Relaxed structures from a DFT study of the aqueous cleavage of the Si-N bond of Si(NH2)3-NHSi(OH)3 (a cluster model of silicon nitride) by HF with H3O⁺; 3 further explicit waters, its parts already together

They can include metastable forms and fragments. Learned potentials proposed many of the starting structures.

The reactants' complex (1 F, 20 H, 4 N, 7 O and 2 Si atoms, charge +1, singlet), relaxed in B3LYP-D4 in a continuum of water:
34
pbc="F F F"
N -0.888 0.553 1.433
Si -0.949 1.535 -0.092
N -1.438 0.245 -1.27
N -2.083 2.729 0.177
N 0.56 2.087 -0.585
Si 1.881 1.336 -1.434
O 1.282 -0.071 -2.008
O 3.198 1.161 -0.504
O 2.396 2.309 -2.647
F 0.746 -1.481 1.428
O 1.887 -2.305 -0.781
O -2.971 -1.677 -0.05
O -1.233 -3.221 1.35
O 2.892 -0.012 1.865
H -0.213 -0.283 1.39
H -0.576 1.128 2.229
H -1.98 0.636 -2.053
H -2.031 -0.53 -0.846
H -2.899 2.598 0.772
H -2.176 3.537 -0.436
H 0.779 3.025 -0.237
H 1.56 -0.948 -1.6
H 3.094 0.741 0.398
H 1.757 2.592 -3.317
H -1.804 0.169 1.705
H 1.44 -2.074 0.075
H 1.399 -3.066 -1.131
H -2.381 -2.286 0.467
H -3.458 -2.247 -0.664
H -0.584 -0.181 -1.687
H -0.46 -2.61 1.453
H -1.519 -3.429 2.252
H 2.688 0.617 2.573
H 2.084 -0.578 1.775

The products' complex (1 F, 20 H, 4 N, 7 O and 2 Si atoms, charge +1, singlet), relaxed in B3LYP-D4 in a continuum of water:
34
pbc="F F F"
N -0.052 -0.963 -1.149
Si -1.085 -1.549 0.391
N -2.651 -0.867 -0.555
N 0.564 -2.283 1.151
N 4.17 1.763 0.757
Si 2.628 1.213 0.322
O 2.194 2.089 -0.992
O 1.506 1.304 1.506
O 2.675 -0.417 -0.021
F -1.311 -3.03 -0.427
O -0.384 1.866 -1.835
O -0.757 -0.008 1.108
O -2.014 -2.05 1.747
O -2.683 2.144 -0.363
H -0.555 2.163 -2.741
H -0.204 -1.58 -1.951
H -3.506 -1.252 -0.144
H -2.728 0.16 -0.491
H 1.417 -1.759 0.908
H 0.497 -2.275 2.172
H -2.408 -2.927 1.654
H 0.962 -0.952 -0.978
H -0.278 -0.001 -1.457
H -2.678 -1.111 -1.549
H 0.721 -3.256 0.874
H -3.389 2.713 -0.708
H 1.246 2.07 -1.274
H 0.651 0.806 1.367
H 4.69 1.319 1.51
H -1.25 0.124 1.929
H -1.203 2.073 -1.322
H 4.41 2.748 0.674
H 3.337 -0.726 -0.658
H -2.531 2.453 0.544

An intermediate (1 F, 20 H, 4 N, 7 O and 2 Si atoms, charge +1, singlet), relaxed in B3LYP-D4 in a continuum of water:
34
pbc="F F F"
N 1.902 -0.693 -0.942
Si 1.074 0.795 -0.62
N 0.107 0.644 -2.303
N 2.166 1.112 0.959
N -0.375 0.854 0.315
Si -1.969 0.219 0.164
O -1.952 -1.006 -0.936
O -2.494 -0.265 1.638
O -3.078 1.311 -0.335
F 1.663 2.22 -1.206
O 1.771 -0.905 2.989
O 0.052 -2.693 -0.141
O -1.93 2.816 -2.318
O -0.647 -2.145 2.436
H 2.762 -0.912 -0.441
H 0.786 -2.071 -0.399
H -0.52 1.454 -2.444
H 0.739 0.619 -3.109
H 3.165 1.158 0.733
H 2.047 0.381 1.691
H -0.244 1.244 1.249
H -1.324 -1.743 -0.743
H -1.927 -0.957 2.059
H -2.777 1.917 -1.053
H 1.941 2.009 1.402
H 1.745 -0.516 3.876
H 0.894 -1.34 2.875
H -0.486 -0.192 -2.353
H -1.622 3.689 -2.026
H 0.276 -3.555 -0.522
H -2.447 2.988 -3.121
H 1.989 -1.017 -1.904
H -0.388 -2.512 1.555
H -0.898 -2.907 2.98

An intermediate (1 F, 20 H, 4 N, 7 O and 2 Si atoms, charge +1, singlet), relaxed in B3LYP-D4 in a continuum of water:
34
pbc="F F F"
N 0.261 1.86 2.65
Si 0.857 0.875 1.052
N 0.572 2.535 0.018
N 1.63 0.125 -0.571
N -0.812 0.373 0.653
Si -1.653 -1.085 0.816
O -0.543 -2.304 1.003
O -2.671 -1.024 2.117
O -2.614 -1.446 -0.465
F 2.419 1.503 1.401
O -0.146 1.316 -2.641
O -1.099 -1.278 -2.75
O 1.179 -0.559 1.968
O 0.735 -2.774 -1.404
H 0.189 1.202 3.432
H -0.665 2.286 2.552
H -0.133 3.162 0.416
H 1.434 3.083 -0.058
H 1.51 -0.892 -0.618
H 2.636 0.305 -0.638
H -0.521 0.412 -2.772
H 1.194 0.496 -1.429
H -3.296 -1.755 2.242
H -2.175 -1.409 -1.349
H -1.415 1.127 0.322
H 0.259 2.326 -0.943
H 0.221 1.569 -3.501
H 2.097 -0.657 2.252
H -0.387 -1.883 -2.418
H -1.415 -1.664 -3.581
H 0.908 2.597 2.947
H 0.253 -1.927 1.462
H 0.923 -3.697 -1.629
H 0.27 -2.796 -0.535

An intermediate (1 F, 20 H, 4 N, 7 O and 2 Si atoms, charge +1, singlet), relaxed in B3LYP-D4 in a continuum of water:
34
pbc="F F F"
N 1.944 -0.763 2.936
Si 1.301 -0.286 1.16
N 0.464 1.256 1.992
N 2.324 -1.762 0.426
N 0.765 0.287 -0.621
Si -0.149 -0.808 -1.76
O -1.366 -1.403 -0.956
O -0.494 0.068 -3.096
O 1.078 -1.839 -2.163
F 2.695 0.663 0.977
O -2.923 1.27 -3.166
O -3.239 0.391 -0.591
O -0.065 -1.242 1.416
O -1.36 2.283 0.005
H 2.512 -0.022 3.36
H 1.166 -0.952 3.578
H -0.201 1.746 1.368
H -0.085 0.985 2.814
H 2.12 -2.642 0.912
H 3.336 -1.612 0.481
H -2.859 2.237 -3.17
H 2.101 -1.94 -0.567
H -1.371 0.534 -3.146
H 0.889 -2.63 -2.689
H 1.597 0.666 -1.088
H 1.143 1.959 2.3
H -3.217 1.035 -2.254
H -0.655 -1.379 0.632
H -3.982 0.087 -0.05
H 0.145 1.109 -0.508
H 2.529 -1.606 2.959
H -2.59 -0.379 -0.678
H -2.13 1.688 -0.17
H -1.422 3.001 -0.642

An intermediate (1 F, 20 H, 4 N, 7 O and 2 Si atoms, charge +1, singlet), relaxed in B3LYP-D4 in a continuum of water:
34
pbc="F F F"
N 1.649 0.829 -0.185
Si 1.01 -0.975 0.234
N 0.746 -0.602 1.965
N 0.704 -2.906 0.4
N -0.67 -0.709 -0.298
Si -1.982 0.126 0.356
O -2.422 -0.545 1.801
O -1.727 1.741 0.607
O -3.183 0.017 -0.767
F 2.667 -1.353 0.431
O 0.103 1.995 2.549
O 1.383 -1.361 -1.667
O 0.42 0.384 -3.334
O -0.425 2.458 -1.724
H 1.912 1.334 0.665
H 0.961 1.415 -0.678
H -0.064 -1.07 2.373
H 1.548 -0.825 2.555
H 1.414 -3.363 0.981
H 0.706 -3.389 -0.504
H -0.899 -1.126 -1.199
H -2.964 -0.013 2.402
H 2.487 0.808 -0.773
H -4.023 0.463 -0.589
H -0.266 2.024 3.445
H -1.103 1.962 1.354
H -0.207 -3.091 0.828
H -0.332 0.037 -3.839
H 0.386 1.033 2.403
H 1.01 -0.705 -2.35
H 2.319 -1.508 -1.877
H 0.057 1.134 -2.804
H -0.963 2.382 -0.903
H -0.255 3.402 -1.857

An intermediate (1 F, 20 H, 4 N, 7 O and 2 Si atoms, charge +1, singlet), relaxed in B3LYP-D4 in a continuum of water:
34
pbc="F F F"
N 0.188 2.33 -1.067
Si -0.527 1.025 0.216
N -1.251 -0.109 1.616
N -2.357 1.459 -0.337
N 1.302 0.832 1.014
Si 2.485 -0.388 0.377
O 3.984 0.256 0.391
O 2.047 -0.633 -1.153
O 2.446 -1.657 1.383
F -0.686 2.335 1.297
O 0.088 -2.794 1.711
O -1.288 0.22 -3.333
O -0.378 -0.197 -0.871
O -1.152 -2.674 -0.648
H 1.166 2.146 -1.314
H 0.144 3.302 -0.744
H -2.181 -0.468 1.375
H -0.69 -0.958 1.792
H -2.414 2.218 -1.024
H -2.95 1.755 0.446
H 1.185 0.692 2.025
H -2.812 0.651 -0.775
H 0.995 -0.496 -1.188
H 1.587 -2.151 1.522
H 1.733 1.764 0.97
H -1.356 0.375 2.513
H -0.37 -2.924 0.834
H -0.562 -0.004 -3.932
H -0.929 0.04 -2.416
H -0.025 -3.613 2.215
H -0.316 2.282 -1.96
H 4.505 0.237 1.208
H -0.736 -3.144 -1.386
H -0.875 -1.705 -0.755

An intermediate (1 F, 20 H, 4 N, 7 O and 2 Si atoms, charge +1, singlet), relaxed in B3LYP-D4 in a continuum of water:
34
pbc="F F F"
N 1.456 0.757 -0.18
Si 1.072 -1.078 0.201
N 1.109 -0.702 2.091
N 0.894 -2.974 0.599
N -0.673 -0.897 0.027
Si -1.755 0.429 -0.089
O -3.167 0.087 0.726
O -1.063 1.796 0.344
O -2.279 0.441 -1.683
F 2.75 -1.339 0.256
O 0.059 1.936 2.718
O 1.238 -1.535 -1.616
O -0.376 -0.551 -3.326
O -1.029 3.881 -1.289
H 2.234 1.121 0.377
H 0.618 1.359 -0.002
H 0.494 -1.332 2.617
H 2.045 -0.803 2.498
H 1.741 -3.358 1.031
H 0.738 -3.516 -0.257
H -1.159 -1.783 -0.119
H -3.108 0.065 1.693
H 1.721 0.893 -1.16
H -2.881 1.147 -1.962
H -0.612 1.879 3.414
H -0.451 1.941 1.851
H 0.113 -3.195 1.225
H -1.11 -0.13 -2.807
H 0.777 0.255 2.339
H 0.594 -1.131 -2.316
H 2.131 -1.602 -1.993
H 0.034 0.169 -3.83
H -1.058 3.105 -0.655
H -1.1 4.664 -0.725
